amorphous Ta2O5 with 4.7 OH per nm², aniline adsorbed, 1.27 nm² cell, gas at 10 Pa | transition-state theory on r2SCAN+rVV10 (remark: not checked against measurements; one patch of a glass that a learned potential made; the slab has a lower form) | log10 of the equilibrium fractional coverage of the molecular (non-dissociated) precursor state at 250 °C, ignoring its reactions: -0.7
gas-phase DEA reaction CrO2Cl2 + e⁻ → CrOCl2 + O⁻ | PBE0-D3(BJ)//ωB97X-D3(BJ) (remark: not checked against measurements; the double hybrid and the other functionals disagree) | 0 K thermochemical threshold energy: 2.17 eV
reaction Ir(MeCp)(chd)* + O* → Ir(MeCp)* + cyclo[CH(O)CHCH2CH2CHCH]* on Ir(111), chd: 1,3-cyclohexadiene | optB88-vdW//rev-vdW-DF2 (remark: the same calculation in rev-vdW-DF2 missed its lab check; the path may rise further; only an estimate, as no saddle converged) | E_act vs. separately adsorbed reactants: 1.08 eV
a free-standing (011) film of 8 cation layers cut from polar orthorhombic (Pca21) ZrO2, polar axis c, at +1.5% biaxial strain, with 1 × (OH⁻ added on the positive face and H⁺ added on the negative face) per 39 Å² cell | r2SCAN on r2SCAN+rVV10 geometries (remark: not checked against measurements) | surface energy (mean of both faces, relative to the equally strained crystal and free H2O at 0 K): 1.1 J m⁻² | energy relative to the bulk monoclinic (P21/c) phase without strain and free H2O at 0 K: 407.6 meV per cation | ΔE_bulk of the parent crystal at the same strain vs. the strain-free m-phase (P21/c): 60.4 meV per cation
NO/β-Ga2O3(010) adsorption system, bare surface, undissociated, 0.73 molecules/nm² | r2SCAN+rVV10 (remark: the surface is metastable, as it has a lower form; a bond of the surface opens) | shortest interfacial N-Ga bond, adsorbate N to substrate Ga: 2.18 Å | shortest interfacial O-Ga bond, adsorbate O to substrate Ga: 2.00 Å | shortest interfacial N-O bond, adsorbate N to substrate O: 1.31 Å | largest-magnitude change in N-O bond length on adsorption (signed): 0.274 Å
gas-phase dissociation iPr-fmd → (CH3)2CHNCH + NiPr, parent molecule: the neutral radical of the N,N'-diisopropylformamidinato ligand | PBE0-D3(BJ)//ωB97X-D3(BJ) (remark: not checked against measurements) | bond strength (BDE, 0 K): 3.67 eV
amorphous mixed oxide of indium, gallium and zinc in the atomic proportions 2:1:1, O atom (bonded to 2 In and 2 Zn; 3.24 Å from the defect) at interstitial H (charge -1; as H on metal; nearest metals Ga at 1.8 Å, In at 2.0 Å, Zn at 2.5 Å, In at 3.1 Å and Ga at 3.2 Å) | r²SCAN (remark: not checked against measurements; a learned potential made the glass; usually not the lowest form at this charge; without the cell's charged background, about 0.2 eV higher per unit of positive charge; with the core hole its sign may differ) | O 1s BE shift (initial state only) vs. mean O BE of the defect-free film: 0.41 eV | ΔE_B(O 1s, initial state) with respect to the same site in the defect-free cell: 0.30 eV
the gas-phase reaction Hf(N(CH3)2)4 + cyclo[NHSiH2NHSiH2] → Hf(cyclo[NSiH2NHSiH2])(N(CH3)2)3 + HN(CH3)2, second reactant: a molecular model of a silazane ring of two Si; surface modeled: silicon nitride | transition-state theory with Eckart tunneling on ωB97M-V//ωB97X-D3(BJ) (remark: not checked against measurements; a structure keeps a stray imaginary mode; overstated, as the saddle lies below the reactants) | decadic logarithm of the fraction of reactive collisions in the infinite-pressure limit at 100 °C: -5.6 | decadic logarithm of the fraction of reactive collisions in the infinite-pressure limit at 200 °C: -5.7 | decadic logarithm of the fraction of reactive collisions in the infinite-pressure limit at 300 °C: -5.8 | decadic logarithm of the fraction of reactive collisions in the infinite-pressure limit at 400 °C: -5.8
a free-standing (0001) film of 6 cation layers cut from wurtzite (P63mc) ZnO, bare, faces named by its polarization as cut | r2SCAN+rVV10 (remark: not checked against measurements; the film left that phase as it relaxed, and what it became depends on the search; the k-mesh can miss a band edge) | ionization potential (IP) on the positive-polarization side: 5.32 eV | IP (P⁻ surface): 5.32 eV | χ (P⁺ surface): 3.77 eV | P− surface electron affinity: 3.77 eV | calculated electronic band gap (counting any surface states): 1.6 eV
diffusion of the interstitial H along the Σ5 (210)[001] symmetric tilt grain boundary in CsCl-type NiAl | GGA-PBEsol (remark: not checked against measurements) | activation energy for migration along [001]: 0.40 eV | activation energy for migration along [1-20]: 0.89 eV | lowest-direction migration energy relative to bulk: -0.16 eV | migration barrier in the easiest direction minus the bulk's, plus the segregation energy: -0.82 eV
indium monophosphide, As at an interstitial site | HSE (remark: a lower state may be missing; a charge may not be stable; the guest may have taken a host atom's site; this method missed its lab check) | (3+/+) thermodynamic transition level above the valence band edge: 0.27 eV | (3+/+) thermodynamic transition level below the conduction band edge: 1.15 eV
amorphous mixed oxide of indium, gallium and zinc in the atomic proportions 1:1:4, Zn atom (bonded to 4 O at 1.96 to 1.99 Å), undefected host, quenched structure no. 3 | HSE06 on r2SCAN geometries (remark: such values missed their lab check; a learned potential made the glass) | ⁶⁷Zn NQCC (C_Q): 14.3 MHz